Simulation summary

Within DFT-PBEsol, nickel (Fm-3m) (biaxially strained by -0.5% in the (111) plane) is found to have a lattice parameter a of 3.453 Å, a density ρ of 9.468 g/cm³, a mean nearest-neighbour (NN) spacing of 2.435 Å, a min. Ni–1NN distance of 2.435 Å, a longest Ni–neighbour distance in the first coordination sphere of 2.448 Å and an out-of-plane strain ε⊥ for the (111) orientation of 0.297 %. Experiment gives unstrained Ni (fcc, Fm-3m) a = 3.52 Å (298 K) and a density of 8.9 g/cm³ (298 K). Ge3Si (P3m1) (biaxially strained by +1.2% in the (0001) plane) was studied in DFT-PBEsol, where its lattice parameter a equals 4.008 Å, its c equals 12.99 Å, its density ρ equals 4.519 g/cm³, its mean nearest-neighbour (NN) spacing equals 2.438 Å, its min. Si–1NN distance equals 2.419 Å and its longest Si–neighbour distance in the first coordination sphere equals 2.441 Å. NbMoGe2Si2 (Pm) (+1.5% biaxial strain in the (001) plane) was studied in DFT-r2SCAN, where its lattice parameter a equals 6.395 Å, its lattice constant b equals 3.442 Å, its c equals 8.661 Å, its density ρ equals 6.801 g/cm³, its mean nearest-neighbour (NN) spacing equals 2.577 Å and its min. Mo–1NN distance equals 2.548 Å. VNbSe4 (P-6m2) (biaxially strained by +0.8% in the (0001) plane) was studied in PBE+D3(BJ), where its lattice parameter a equals 3.390 Å, its c equals 12.34 Å, its density ρ equals 6.214 g/cm³, its mean nearest-neighbour (NN) spacing equals 2.547 Å, its min. Nb–1NN distance equals 2.586 Å and its longest Nb–neighbour distance in the first coordination sphere equals 2.586 Å.